Simulation summary

* Zr2CN in P4/mmm, 1 + 1 superlattice: r²SCAN cell volume per atom 12.6 Å³/atom
* MgNd2CoCd in P4/mmm: r²SCAN (remark: doubtful: the cell isn't fully relaxed) net magnetization 1.36 μ_B/atom